compound, symmetry, method, volume [Å³ per atom]
LiBC, P63/mmc, PET-OMAD-S (machine-learned potential), 7.5